compound & space group & system & method & acceptor charge transition level (CTL) of the defect above E$_V$ in DD-RSH-CAM [eV] & distance of the deepest charge transition level from the closer band edge, calculated with DD-RSH-CAM [eV] \\
\hline
Ag$_2$ZnSiTe$_4$ & I$\bar{4}$ & interstitial sulfur (S$_\text{i}$) & the study of a defect in DD-RSH-CAM (with r2SCAN+rVV10's lattice and size correction) & 1.82 & 0.13 \\
Ag2HgSnTe3S & No. 8 & Ag on the Sn site (AgSn) & the study of a defect in DD-RSH-CAM (with r2SCAN+rVV10's lattice and size correction) & 0.19 & 0.19 \\